Simulation summary

| crystal | symmetry | case | theory | WF [eV] | measured |
|---|---|---|---|---|---|
| SnGe | Pmm2 | (100) slab, 15.3 Å thick hydrogen-passivated film | DFT (LDA) | 4.53 | - |
| NaBi | P4/mmm | (110) slab, slab thickness = 14.4 Å | DFT (PBEsol) | 3.17 | - |
| alpha-Ta | - | (111) slab, slab thickness = 10.4 Å | DFT (PBEsol) | 3.95 | work function 4 eV (single crystal, (111) face, linear temperature fit extrapolated to 0 K, thermionic emission) |
| TiNb3Ru6Al2 | P-3m1 | (10-10) surface, 3.8 Å film | rev-vdW-DF2 | 4.43 | - |